Calculated properties

[RPBE//r2SCAN+rVV10] α-cristobalite SiO2(101) with 4.9 single silanols per nm², reaction O-AlMe(OiPr)* + N2H4 → O-Al(OiPr)(NHNH2)* + CH4 (co-reactant's ligand exchange; following O-H* + AlMe2(OiPr) → O-AlMe(OiPr)* + CH4; the grafted Al is bonded to one O and one OH of the surface), 1.63 nm² cell (remark: r2SCAN+rVV10 missed its lab check on barriers): activation energy E_a measured from the adsorbed state = 1.40 eV, barrier height measured from the separated reactants = 0.94 eV, reverse barrier height measured from the adsorbed product state = 1.43 eV